Computed values

tetragonal PdMoTiHf (P4mm); GAM; lowest optical-branch frequency at the BZ center (negative for an imaginary mode): 121.7 cm-1